Within harmonic transition-state theory on r²SCAN+rVV10//rev-vdW-DF2, the reaction WHBr4* → WBr4* + H* on W(110) (remark: the same calculation in rev-vdW-DF2 missed its lab check on barriers; only an estimate, as no saddle converged; a reactant or product has no intact minimum) is found to have a log10 of the reverse rate constant in s⁻¹ at 300 °C, per site at unit coverages of 4.8.

Within harmonic transition-state theory on r²SCAN+rVV10//rev-vdW-DF2, the reaction CH4* → CH3* + H* on Al-terminated RuAl(100) precovered with 5.6 CH3 per nm² (1.07 nm² cell) (remark: the same calculation in rev-vdW-DF2 missed its lab check on clean surfaces' barriers; the layer rearranges into a higher form than its reference, and a lower one may exist) is found to have a log10 of the reverse rate constant in s⁻¹ at 300 °C, per site at unit coverages of 3.2.

Within harmonic transition-state theory on optB88-vdW//rev-vdW-DF2, *Al(C2H5)2 + *ScI3 → *Al(C2H5)2I + *ScI2 on the mixed Al/Sc-terminated Al3Sc(111) surface (remark: the same calculation in rev-vdW-DF2 missed its lab check on barriers; an adsorbate has partly split; a lower path, on which other bonds change too, may exist) is found to have a log10 of the reverse rate constant in s⁻¹ at 300 °C, per site at unit coverages of 8.0.

Within harmonic transition-state theory on RPBE//rev-vdW-DF2, the decomposition of surface-bound SiF3CH3 to surface-bound CH3 and SiF3 on silicon-terminated tetragonal WSi2(112) is found to have a log10 of the reverse rate constant in s⁻¹ at 300 °C, per site at unit coverages of -10.6 and a log10 of the fraction of gas-phase collisions with the surface that lead to reaction at 300 °C of -20.2.

Within harmonic transition-state theory on r²SCAN+rVV10//rev-vdW-DF2, *Si3H8 → *SiH3SiH2SiH2 + *H on CoSi2(111) (Si-terminated) (remark: the same calculation in rev-vdW-DF2 missed its lab check on barriers; a pose with a barely broken bond is lower; the saddle is mainly another motion than the bond's breaking) is found to have a log10 of the reverse rate constant in s⁻¹ at 300 °C, per site at unit coverages of 0.1.

the reaction Al(CH3)2* + TaI5* → Al(CH3)2I* + TaI4* on Al-terminated Al3Ta(110) was studied in harmonic transition-state theory on r²SCAN+rVV10//rev-vdW-DF2 (remark: the same calculation in rev-vdW-DF2 missed its lab check on barriers; further bonds break past the saddle), where its log10 of the reverse rate constant in s⁻¹ at 300 °C, per site at unit coverages equals -0.4.

the surface reaction MoBr(ads) → Mo(ads) + Br(ads) on tetragonal MoSi2(112) (Si-terminated, O precoverage 12.1 nm⁻²) (lateral cell area: 1.24 nm²) was studied in harmonic transition-state theory on r²SCAN+rVV10//rev-vdW-DF2 (remark: the same calculation in rev-vdW-DF2 missed its lab check on clean surfaces' barriers; the surface itself rearranges; the layer rearranges into a higher form than its reference, and a lower one may exist; an adsorbed atom has sunk below the surface; the layer has a lower arrangement that the search missed; may include a further rebuilding of the surface), where its log10 of the reverse rate constant in s⁻¹ at 300 °C, per site at unit coverages equals 9.2.

the reaction BBB* → B2* + B* on Ru/Si-terminated CsCl-type RuSi(110) was studied in harmonic transition-state theory on RPBE//rev-vdW-DF2 (remark: the saddle has no imaginary mode on a rigid slab; the surface itself rearranges), where its log10 of the reverse rate constant in s⁻¹ at 300 °C, per site at unit coverages equals 8.6.

the surface dissociation step CN(ad) → C(ad) + N(ad) on NiSi(111), Ni/Si termination was studied in harmonic transition-state theory on r²SCAN+rVV10//rev-vdW-DF2 (remark: the same calculation in rev-vdW-DF2 missed its lab check on barriers; the surface itself rearranges), where its log10 of the reverse rate constant in s⁻¹ at 300 °C, per site at unit coverages equals -2.1.

the dissociation step *Ru(PF2)2(PF3)2 → *Ru(PF2)2(PF3) + *PF3 on the (0001) facet of Ru was studied in harmonic transition-state theory on optB88-vdW//rev-vdW-DF2 (remark: the same calculation in rev-vdW-DF2 missed its lab check on barriers; a ligand is bound by another atom than usual), where its log10 of the reverse rate constant in s⁻¹ at 300 °C, per site at unit coverages equals 3.4.

Within harmonic transition-state theory on rev-vdW-DF2, the elementary step *AlH(Me-amd) → *AlH + *Me-amd on the Al/Ir termination of IrAl(110) (Me-amd: N,N'-dimethylacetamidinate) (remark: this method missed its lab check on barriers) is found to have a log10 of the reverse rate constant in s⁻¹ at 300 °C, per site at unit coverages of 10.2.

Within harmonic transition-state theory on RPBE//rev-vdW-DF2, the surface reaction SiClI3_ads → SiI3_ads + Cl_ads on C54-type TiSi2(131) terminated by both Si and Ti atoms (axis convention a < b < c) (remark: it probably has a faster way to split; only an estimate, as no saddle converged; a reactant or product has no intact minimum) is found to have a log10 of the reverse rate constant in s⁻¹ at 300 °C, per site at unit coverages of -3.5.